Simulation summary

Task: estimate the DFT (r2SCAN) result for neutral W_V in V6WO12 (R-3, #148) (38-atom cell).
Answer: total spin magnetic moment of the cell 23 μ_B and largest on-site spin moment 1.665 μ_B